DFT results

Li₇O₆Sb in R3 by PBE0 → theoretical Eg 6.41 eV
GaO₄V in Pnc2, on the lattice of GaNbO4 by r2SCAN → mean NN distance 1.830 angstrom, ⟨d⟩ from the V site to its 6 NNs 1.958 angstrom
KTlBa2Br6 in R3 by PET-OMAD-S (machine-learned potential) → lowest zone-centre optic mode frequency (negative when imaginary) 28.81 cm^-1
F₆Ge₂Pb in C2/m by vdW-DF-cx (remark: doubtful: it includes the strain energy of another functional's geometry) → E_form -2.23 eV atom⁻¹